According to HISS, an O vacancy with added 2 F near the interface of amorphous Hf0.5Zr0.5O2 on amorphous SiO2 (1.2 Å into the amorphous Hf0.5Zr0.5O2 from interface 1) (remark: one site in one model; a nearby site is lower; a lower state of another sort isn't counted; a lower structure may be missing; includes a wider rearrangement of the stack; not checked against measurements) has an Eb relative to 2 free F atoms (positive if bound), EF at the VBM of a-Hf0.5Zr0.5O2 of 3.36 eV and a total binding energy with respect to 2 isolated F atoms (positive = stable), Fermi level at the middle of the a-Hf0.5Zr0.5O2 band gap of 9.47 eV.
According to HSE06, complex of one oxygen vacancy and 2 fluorine atoms near the a-La2O3/a-HfO2 interface (a-HfO2 side of interface 1, d = 0.5 Å) (remark: one site in one model; a lower structure may be missing; includes a wider rearrangement of the stack; its depth differs with its charge; not checked against measurements) has a binding energy against dissociation into 2 free F atoms (positive = bound), with charge +2 conserved of 8.42 eV and an Eb relative to 2 free F atoms (positive if bound), EF at the VBM of a-La2O3 of 9.63 eV.
At the r²SCAN level, complex of one oxygen vacancy and 2 fluorine atoms near the a-HfO2/a-Al2O3 interface (a-Al2O3 side of interface 1, d = 0.1 Å) (remark: one site in one model; includes a wider rearrangement of the stack; its depth differs with its charge; not checked against measurements) shows a binding energy against dissociation into 2 free F atoms (positive = bound), with charge 0 conserved of 13.74 eV and a −ΔE for the capture of 2 free F atoms, EF at the CBM of a-HfO2 of 13.36 eV.
According to HISS, an O-vacancy–2F complex near the interface of a SiO2 overlayer on GaN(1-100) (a-SiO2 side of interface 1, d = 0.7 Å) (remark: one site in one model; not checked against measurements) has a binding energy against dissociation into 2 free F atoms (positive = bound), with charge +1 conserved of 9.71 eV, a binding energy against dissociation into 2 free F atoms (positive = bound), with charge 0 conserved of 9.86 eV, a binding energy relative to 2 free F atoms (positive if bound), Fermi level at the VBM of GaN of 9.20 eV, a binding energy of 2 F atoms with respect to free atoms, positive for bound, Fermi level at the middle of the GaN band gap of 9.86 eV and an Eb relative to 2 isolated F atoms (Eb > 0 if bound), EF at the conduction band minimum of GaN of 9.86 eV.
According to HSE06, a regular Ge-Ge bond with added 2 F near the interface of nitrided GeO2 on Ge(001) (1.1 Å into the Ge from interface 2) (remark: one site in one model; not checked against measurements) has a binding energy against dissociation into 2 free F atoms (positive = bound), with charge 0 conserved of 6.84 eV, a binding energy of 2 F atoms with respect to free atoms, positive for bound, Fermi level at the Ge valence-band edge of 6.84 eV, an energy gained on binding 2 isolated fluorine atoms, Fermi level at mid-gap of Ge of 6.84 eV and an Eb relative to 2 isolated F atoms (Eb > 0 if bound), EF at the conduction band minimum of Ge of 6.84 eV.